Calculated properties

DFT-r2SCAN run on Ga6InP7 [P1, no. 1], Ge substitutional on P (site 4 of 4), 1 out of 21 finished: substitutional energy = 1.84 eV
DFT-HSE06 run on GaIn4P3Sb2 [F222, no. 22], Sn substitutional on Sb, 1 out of 6 (remark: doubtful: it includes the strain energy of another functional's geometry) finished: substitutional energy = 1.07 eV
MS0 run on GaRh5Mg2B2 [P4/mbm, no. 127], Pb substitutional on Ga, 1 out of 4 (remark: doubtful: it includes the strain energy of another functional's geometry) finished: substitutional energy = 2.31 eV
PET-OMat-S (machine-learned potential) run on YbCsS2 [P63/mmc, no. 194], Br substitutional on S, 1 out of 16 finished: substitutional energy = 0.65 eV